DFT results

According to r2SCAN+rVV10, the (21-30) face of ErCl3 (erbium chloride) (P6_3/mmc, hexagonal) has a specific surface energy of 0.1 J/m².
According to DFT-r2SCAN, a (201)-oriented SrPtSn surface (Pnma, orthorhombic) has a specific surface energy of 0.9 J/m².
At the r2SCAN+rVV10 level, the (010) surface of LiSi2N3 (Cmc21) shows a specific surface energy of 2.3 J/m².
According to DFT-r2SCAN, a (116)-oriented AgGa2AsSe2 surface (I-4m2, tetragonal) has a specific surface energy of 0.4 J/m².
According to DFT-r2SCAN, the (001) surface of Zr2Fe2Ni5 (C2/m) has a specific surface energy of 2.2 J/m².
According to DFT-r2SCAN, the (21-30) surface of Fe10Al6B (P-31m) has a specific surface energy of 2.0 J/m².
At the DFT-r2SCAN level, the (111) surface of Pt5ZnP (P4/mmm) shows a specific surface energy of 1.7 J/m².
According to r2SCAN+rVV10, a (001)-oriented Na2PdS2 surface (Cmc2_1, orthorhombic) has a specific surface energy of 0.4 J/m².
According to DFT-r2SCAN, a (331)-oriented face-centered cubic zinc surface has a specific surface energy of 0.7 J/m². In experiments on Zn (P63/mmc), the mean surface energy is 0.83 J/m² (solid-vapor, at the melting point).
According to DFT-r2SCAN, a (10-12)-oriented Mn3Pt surface (P6_3/mmc, hexagonal) has a specific surface energy of 1.7 J/m².
At the DFT-r2SCAN level, a (10-11)-oriented NaLu2F7 surface (R-3m, rhombohedral) shows a specific surface energy of 0.5 J/m².
According to DFT-r2SCAN, a (111)-oriented ScCo3C surface (Pm-3m, cubic) has a specific surface energy of 2.3 J/m².
According to r2SCAN+rVV10, a (0001)-oriented InGaSe3 surface (P6_1, hexagonal) (remark: may be polar) has a specific surface energy of 0.5 J/m².
At the DFT-r2SCAN level, a (101)-oriented IrPdB surface (Fdd2, orthorhombic) shows a specific surface energy of 1.9 J/m².
According to r2SCAN+rVV10, a (11-20)-oriented HgGa4Sb4Te surface (R3m, rhombohedral) has a specific surface energy of 0.6 J/m².
At the DFT-r2SCAN level, a (311)-oriented Aurivillius-phase calcium bismuth tantalate surface (Cmc2_1, orthorhombic) shows a specific surface energy of 1.0 J/m².
According to DFT-r2SCAN, a (10-2)-oriented AgPtO2 surface (P2/m, monoclinic) (remark: may be polar) has a specific surface energy of 1.0 J/m².
According to DFT-r2SCAN, the (101) surface of ZrCuSiAs-type LaZnAsO (P4/nmm) has a specific surface energy of 0.8 J/m².
At the DFT-r2SCAN level, a (111)-oriented NiMnSc2O6 surface (P2_1/c, monoclinic) shows a specific surface energy of 1.4 J/m².
According to DFT-r2SCAN, the (101) surface of SrZrO3 (Pnma) has a specific surface energy of 1.3 J/m².
According to DFT-r2SCAN, a (10-10)-oriented Mn2Ge surface (P6_3/mmc, hexagonal) has a specific surface energy of 1.3 J/m².
According to r2SCAN+rVV10, the (110) surface of K5AsS4Br2 (Amm2) has a specific surface energy of 0.3 J/m².
At the r2SCAN+U level, a (10-1)-oriented Na2Ni3O6 surface (C2/m, monoclinic) shows a specific surface energy of 0.7 J/m².
At the DFT-r2SCAN level, a (10-11)-oriented Sc4SiN3 surface (P6_3/mmc, hexagonal) shows a specific surface energy of 1.7 J/m².